DFT results

| Compound | Space group | System | Functional | Remark | Result |
|---|---|---|---|---|---|
| ordered BeZnS₁.₆Te₀.₄ | Cm | copper-on-zinc substitution (Cu_Zn) (site 3 of 5), site fraction 1/10 | DFT (r2SCAN) | doubtful | total spin moment ms of the cell 0.331 μB; largest on-site spin moment 0.048 μB |
| SrSc2O4 | Cmcm | neutral O vacancy (next to 4 Sc), 42-atom cell, from the pure elements | SevenNet-0 (machine-learned potential) | - | formation enthalpy 7.19 eV |